First-principles data

In experiments on Cs2O (R-3m), the band gap is 2.0 eV (n-type).
Task: estimate the r²SCAN result for anti-CdCl2-type Cs₂O.
Answer: calculated E_gap 1.30 eV

Q: What does GGA-PBEsol give for a slab model of the (001) surface of Ti₂Rh₃ (~8 Å thick, outermost Rh replaced by Co)?
A: The calculated E_gap is 0.00 eV.

Q: What does HSE06+D3 give for an atomically thin sheet of SrBiSe₂F (P4/nmm) (2-layer-thick film)?
A: The calculated E_gap is 0.71 eV.

Q: What does HSE give for Sr₂SbSnP(010) surface (P2₁/m) (t_film = 17.6 Å)?
A: The calculated E_gap is 0.75 eV.